Computed values

InAl$_{2}$N$_{2}$As in Cm, No. 8, N$_\text{As}^{0}$ (next to 3 Al and 1 In), periodic cell with 36 atoms by PBEsol → density of states within about 0.4 eV of the Fermi energy 0.065 states/eV per atom
YAuGa6 in P4/mmm, neutral Au vacancy, 32-atom cell by HSE06 → density of states within about 0.4 eV of the Fermi energy 0.240 states/eV per atom
Zr3TiN4 in I4/mmm, O substituting for N (next to 1 Ti and 5 Zr), 1 in 16 by r²SCAN → density of states within about 0.4 eV of the Fermi energy 0.398 states/eV per atom
HfCo$_{2}$B$_{2}$ in I4/mmm, No. 139, F$_\text{B}$, sublattice concentration 1/10 by PBEsol → density of states within about 0.4 eV of the Fermi energy 0.607 states/eV per atom
LiBa3Ru2O9 in P-3m1, neutral Li interstitial, 30-atom cell by HSE06 → density of states within about 0.4 eV of the Fermi energy 0.325 states/eV per atom
Cr3Si-type V$_{3}$Pt, Ga$_\text{Pt}$, sublattice concentration 1/8 by r²SCAN → density of states within about 0.4 eV of the Fermi energy 1.052 states/eV per atom
Ba2Pt3PdGa4 in C222 by TM → density of states within about 0.4 eV of the Fermi energy 0.537 states/eV per atom
U2PtC2 in I4/mmm by LDA → density of states within about 0.4 eV of the Fermi energy 1.926 states/eV per atom, spin polarization near E$_{F}$ 46.33 %, highest spin magnetic moment among all atomic sites 0.821 μB